r2SCAN+rVV10 gives C21H13CdNO4 (P-1, #2) an occupation n_2p per N atom of 3.6, an occupied N 2p band center relative to the valence band maximum of -4.30 eV, an occupation n_1s per H atom of 0.7, an occupied H 1s band center relative to the valence band maximum of -5.74 eV, an occupation n_4d per Cd atom of 10 and an occupied Cd 4d band center relative to the valence band maximum of -6.43 eV.